| formula | space group | case | theory | remark | result |
|---|---|---|---|---|---|
| amorphous indium gallium zinc oxide with an atomic ratio of In:Ga:Zn = 2:3:1 | - | O atom (bonded to 3 In and 1 Ga; 3.68 Å from the defect) at interstitial H (charge -1; as H on metal; nearest metals Ga at 1.9 Å, In at 1.9 Å, Ga at 3.0 Å, Ga at 3.2 Å and Ga at 3.3 Å) | HSE06 on r2SCAN geometries | such values missed their lab check; a learned potential made the glass; usually not the lowest form at this charge; the sign means little, as η is near 1 | ¹⁷O NMR quadrupolar coupling parameter C_Q -3.48 MHz |
| strontium- and zirconium-codoped wurtzite GaN, with 12.5% and 12.5% of cation sites occupied, respectively | - | fully relaxed, one Ga₃₆Sr₆Zr₆N₄₈ SQS, uniform switching through the layered hexagonal (P6_3/mmc) structure | r2SCAN+rVV10 | this method missed its lab check; real films switch at far lower fields | intrinsic coercive field for forward switching, from the steepest slope of the energy path 28.4 MV/cm; backward-switching intrinsic E_c, from the steepest gradient of the energy–polarization path 28.2 MV/cm |
| 4H-SiC | - | magnesium-gallium pair (Mg_Si–Ga_Si), 4H polytype, charge 0, spin 3/2, on the hexagonal site of Si and the quasi-cubic site of Si, about Cs symmetry, nucleus: Mg with 4 C at 2.08 to 2.17 Å, part of the defect, 2.08 Å from the atom with the most spin | PBEsol on HSE06 geometries | - | ²⁵Mg quadrupolar coupling constant C_Q -2.29 MHz; spin-up minus spin-down electron count in the atom's Voronoi cell 0.117 electrons |
| ZrC | Fm3̄m | zirconium diffusion via vacancies, self-diffusion | r2SCAN | not checked against measurements; a lower resting form isn't counted; activation energies built on it missed their lab check | migration energy for three-dimensional diffusion 4.68 eV |
| diamond (carbon) | - | substitutional manganese dopant, spin state with total moment 2 μB for defect charge +1 and 1 μB for defect charge 0 | HISS | - | mass-weighted structural difference ΔQ = (Σ m_i ΔR_i²)^½ between charge states +1 and 0 0.19 amu^½ Å; maximum ionic displacement between the +1 and 0 charge states 0.02 Å |
| LaCl₃ surface with (101̄0) orientation | - | ligand transfer Cl* + HI → I* + HCl, which hands I to a top La atom (originally bonded to 8 Cl), simulation cell with a 1.96 nm² cross-section parallel to the surface | HSE06-D3(BJ)//r2SCAN+rVV10 | not checked against measurements | ΔE_ads before reaction (negative if bound) -0.53 eV; overall reaction energy, separated reactants to separated products -0.03 eV; energy of the adsorbed product state with respect to the separated reactants -0.39 eV; desorption energy of the volatile product 0.36 eV; energy change of reaction at infinite separation of reactants and products, using the lowest-energy form of the surface found -0.18 eV |
| amorphous Ga-Zn-O with Ga:Zn = 5:1 | - | O atom (of a hydroxyl; neighbours Ga at 1.97 Å (which has 4 O), Ga at 2.22 Å (5 O), Zn at 2.22 Å (5 O); H at 0.972 Å; 0.97 Å from the defect) at interstitial H (charge -1; as a hydroxyl; nearest metals Ga at 2.2 Å, Zn at 2.5 Å, Ga at 2.5 Å, Ga at 2.7 Å and Ga at 3.1 Å) | r2SCAN | not checked against measurements; a learned potential made the glass; metals trap two of the electrons; includes a lasting rearrangement of the glass; without the cell's charged background, about 0.2 eV higher per unit of positive charge; with the core hole its sign may differ | initial-state ΔBE(O 1s) vs. the O mean in the defect-free film -0.19 eV; defect-induced initial-state shift in the O 1s binding energy of the same atom -0.14 eV |
| HfSiO₄ | I4₁/amd | hydrogen-yttrium pair (Hᵢ–Y_Hf), charge -1, spin 1/2, about C1 symmetry, nucleus: O with 1 Si at 1.63 Å, 1 Hf at 2.09 Å and 1 Y at 2.41 Å, 1.9 Å from the atom with the most spin | HSE06 | this charge is never the stable one | principal component of A(¹⁷O) with the smallest absolute value -35.0 MHz; oxygen-17 hyperfine interaction tensor eigenvalue with the middle absolute value -35.6 MHz; largest-magnitude principal value of the ¹⁷O hyperfine tensor -107 MHz; core-polarization contribution to the ¹⁷O isotropic hyperfine coupling constant 19.5 MHz |
| IrAl | Pm-3m | randomly placed Mg atoms on Al sites, 6.1 per 100 lattice sites, or 12% of the Al sites | PBEsol | - | g(E_F), electronic density of states per atom at the Fermi level 0.12 states/(eV atom) |
| the reaction Al(CH3)3* → Al(CH3)2* + CH3* on Al/Co-terminated CoAl(110) precovered with 6.6 CO per nm² | - | 0.91 nm² cell | harmonic transition-state theory on optB88-vdW//rev-vdW-DF2 | the same calculation in rev-vdW-DF2 missed its lab check on clean surfaces' barriers; the layer rearranges into a higher form than its reference, and a lower one may exist; no saddle, as the path falls straight to the products; DFT didn't follow the whole path | lg(k_rev/s⁻¹) at 300 °C, site-normalised, unit coverages 2.6; log10(reaction probability per collision from the gas) at 300 °C, site blocking by the layer ignored -1.8 |
| isolated Zr adatom on Mo(211) | - | - | PBEsol | the same calculation in r2SCAN+rVV10 missed its lab check on barriers | E_d (hopping, easiest direction) 0.413 eV; activation energy for surface diffusion by hopping, second-lowest-barrier direction 2.482 eV; adatom–surface atom exchange barrier, E_ex 1.480 eV |
| gas-phase dissociative ionization e⁻ + Mg(OH)(hfac) → Mg(OH)⁺ + hfac + 2 e⁻ | - | hfac: hexafluoroacetylacetonato | ωB97M-V//ωB97X-D3(BJ) | not checked against measurements | minimum energy thermochemically required for the reaction at 0 K 12.74 eV |
| reaction SiH2I2* → SiH2I* + I* on Si-terminated IrSi(011) (axes b < a < c) precovered with 4.4 PF3 per nm² | - | 1.57 nm² of surface per periodic cell | optB88-vdW//rev-vdW-DF2 | not checked against measurements; an adsorbed state may be short-lived | reaction energy relative to isolated adsorbed species, without coadsorbate interactions -0.12 eV |
| van der Waals bilayer of monolayer GaSe-type AlSe on polar monolayer α-In₂Se₃-type Ga₂Se₃ | - | 1×1/1×1, polar layer adapted to the lattice by strain, P toward GaSe-type AlSe, stacked on the fourfold-metal face | HSE06 on r2SCAN+rVV10 geometries | not checked against measurements | computed band gap 1.45 eV |
| near-interfacial C_i defect in an a-Al₂O₃/a-InGaZn₄O₇ stack | - | 1.3 Å into the amorphous Al2O3 from interface 2, bonded to 2 O + 1 Zn at charge +2, bonded to 1 Al + 1 In + 2 O at charge 0 | r2SCAN | one site in one model; shallow levels aren't counted; its depth differs with its charge | Fermi-level-independent charge state in the band gap of amorphous InGaZn₄O₇ 2 e |
| the reaction Ru(C2H5)Cp(CO)2* → RuCp(CO)2* + C2H5* on Ru(0001) precovered with 5.0 C2H5 per nm² | - | 1.59 nm² cell | harmonic transition-state theory on RPBE//rev-vdW-DF2 | the layer rearranges into a higher form than its reference, and a lower one may exist; the search may have missed a lower arrangement of the layer; may be too fast, as any rise to the separated fragments isn't counted; the reactant is unbound in this method, so this means little | log10 of the forward rate coefficient in s⁻¹ at 200 °C 8.5; log10 of the forward rate coefficient in s⁻¹ at 300 °C 9.5; log10 of the forward rate coefficient in s⁻¹ at 400 °C 10.2 |
| gas-phase protolysis Ta((CH3)3CN)(N(CH3)2)3 + CH3CH(CH3)OH → Ta(CH3CH(CH3)O)((CH3)3CN)(N(CH3)2)2 + HN(CH3)2 | - | - | ωB97M-V//ωB97X-D3(BJ) | this method missed its lab check on transition metals' reaction enthalpies | ΔH of reaction at 298 K -65.5 kJ/mol; reaction free energy ΔG at 100 °C and 1 bar -65.6 kJ/mol; reaction free energy ΔG at 200 °C and 1 bar -64.8 kJ/mol; reaction free energy ΔG at 300 °C and 1 bar -63.8 kJ/mol; reaction free energy ΔG at 400 °C and 1 bar -62.7 kJ/mol |
| HfS2 (P-3m1) with N on 2.08% of the S sites (6.2×10²⁰ cm⁻³) | - | bulk layered crystal, periodic array of neutral dopants, at the undoped r2SCAN+rVV10 lattice, no spin-orbit coupling | HSE06 on r2SCAN+rVV10 geometries | this method missed its lab check | optical mass for E ∥ c in the rigid-band model of the undoped crystal at matched hole density 0.386 m_e; optical effective mass perpendicular to the c axis of the undoped host in the rigid-band approximation at the same hole concentration 1.76 m_e |
| monoclinic HfO₂ | P2₁/c | rhodium interstitial defect (Rhᵢ), charge 0, spin 1/2, about C1 symmetry, nucleus: Rh with 5 O at 2.11 to 2.44 Å and 2 Hf at 2.46 to 2.52 Å, part of the defect and with the most spin | HSE06 | this charge is never the stable one | spin-up minus spin-down electron count in the atom's Voronoi cell 0.796 electrons; spin-up minus spin-down s occupation in the atom's PAW sphere -0.003 electrons; N_d↑ − N_d↓ in the atom's PAW sphere 0.801 electrons; f-orbital spin population in the atom's PAW sphere 0.001 electrons |
| isolated In adatom on Zr(0001) | - | - | transition-state theory on PBEsol | the same calculation in r2SCAN+rVV10 missed its lab check on barriers | hopping rate per path in the easiest direction at 25 °C 7e+10 s⁻¹ |
| tetragonal SrTiO3 | I4/mcm | Au on Ti's site, charge 0, spin 1/2, about C1 symmetry, nucleus: Ti with 6 O at 1.83 to 2.02 Å, 3.95 Å from the atom with the most spin | HSE06 | not checked against measurements; this charge is never the stable one; some of the distortion may be the host's own | C_Q(⁴⁷Ti) -19.2 MHz; η 0.30 |
| gaseous InCl2(NC4H8) | - | name: dichloro(pyrrolidino)indium | binary-encounter-Bethe (BEB) theory on G0W0 levels//ωB97X-D3(BJ) | this method missed its lab check | maximum total electron-impact ionization cross section 23.8 Å² |
| sinoite (Si₂N₂O) | - | phosphorus-fluorine pair (P_Si–F_O), charge -1, spin 1/2, about C1 symmetry, nucleus: P with 3 N at 1.74 to 2.13 Å and 1 Si at 2.49 Å, part of the defect and with the most spin | PBEsol on HSE06 geometries | this charge is never the stable one | spin-up minus spin-down electron count in the atom's Voronoi cell 0.412 electrons |
| LaF₃ surface with (0001) orientation | - | ligand transfer F* + BBr3 → Br* + BFBr2, which hands Br to a top La atom (originally bonded to 9 F), simulation cell with a 1.33 nm² cross-section parallel to the surface | r2SCAN+rVV10 | - | r(Br–La) for the newly formed bond, product 3.24 Å |
| diamond cubic Si | Fd-3m | Au on Si's site next to interstitial Mn, net spin 4 μB at charge 0 and 5 μB at charge -1 | r2SCAN | such values missed their lab check | lattice relaxation energy in charge state 0, starting from the relaxed structure of charge state -1 0.06 eV; dimensionless Huang–Rhys coupling constant S for the defect relaxing in charge state 0 from its charge -1 geometry 3.2; effective vibrational energy ħΩ of the charge 0 state along the 0/-1 configuration coordinate 18 meV; lattice relaxation energy in charge state -1, starting from the relaxed structure of charge state 0 0.07 eV; dimensionless Huang–Rhys coupling constant S for the defect relaxing in charge state -1 from its charge 0 geometry 3.8; effective vibrational energy ħΩ of the charge -1 state along the 0/-1 configuration coordinate 18 meV |
| interstitial H in amorphous In-Hf-Zn oxide (In:Hf:Zn = 3:1:2) | - | - | HSE06 (relaxed in HSE06) | a learned potential made the glass; not checked against measurements; the RPA puts such levels lower in energy; some of its traps are shallow in r2SCAN, and may ionise in a larger cell | σ[ε(+1/-1)], site-to-site 0.20 eV; σ of ε(+1/-1) over sites, after any downhill hop at each charge 0.19 eV |
| amorphous In-Zn oxide (In:Zn = 1:5) | - | O atom (bonded to 1 In and 3 Zn; 3.20 Å from the defect) at an O vacancy (charge 0; the missing O was bonded to 1 In and 3 Zn; nearest metals Zn at 1.6 Å, Zn at 2.1 Å, Zn at 2.3 Å, In at 2.6 Å and Zn at 3.3 Å) | r2SCAN | not checked against measurements; a learned potential made the glass; with the core hole its sign may differ | initial-state ΔBE(O 1s) vs. the O mean in the defect-free film 0.07 eV; defect-induced initial-state shift in the O 1s binding energy of the same atom 0.09 eV |
| gaseous MoCl5(OSiMe3) | - | name: pentachloro(trimethylsiloxo)molybdenum | G0W0@ωB97X-D3(BJ)//ωB97X-D3(BJ) | not checked against measurements | IE of occupied level 19, numbered from the top with degenerate levels merged 24.4 eV; IE of occupied level 20, numbered from the top with degenerate levels merged 25.1 eV; IE of occupied level 21, numbered from the top with degenerate levels merged 30.7 eV |
| amorphous In-Ga oxide (In:Ga = 1:2) | - | O atom (bonded to 1 In and 2 Ga; 3.69 Å from the defect) at an O vacancy holding two H (charge +2; as one H on metal and a hydroxyl; the missing O was bonded to 2 In and 1 Ga; nearest metals Ga at 1.9 Å, In at 2.3 Å, In at 2.4 Å, In at 3.4 Å and Ga at 3.5 Å) | LAK on r2SCAN geometries | such values missed their lab check; a learned potential made the glass; includes a lasting rearrangement of the glass | ¹⁷O NMR quadrupolar coupling parameter C_Q 5.49 MHz |
| sphalerite ZnTe | - | indium substituting for zinc (In_Zn), net charge +1 per defect, number density 1 x 10^20/cm^3, scattering by free charge carriers excluded | r2SCAN + T-matrix and Boltzmann transport | this method missed its lab check on dopants that give free carriers; the change in the bonds probably reaches beyond the atoms calculated | κ_lat at 300 K with the defects modeled as pure mass disorder 16.6 W/m-K |
| TiSi₂ | Cmcm | rhodium diffusing by the vacancy mechanism, replacing silicon, paired with a silicon vacancy, with a < c < b | r2SCAN | this method missed its lab check | extrinsic diffusion activation energy (fixed vacancy concentration) 1.39 eV |
| initially unpassivated GaAs(110) with hydrogen adsorbed to an areal density of 11.8 atoms/nm² | - | simulation cell with a 1.35 nm² cross-section parallel to the surface | r2SCAN+rVV10 | a rebuilt layer, which a real surface needn't reach | number of back bonds broken in the simulation cell 2 |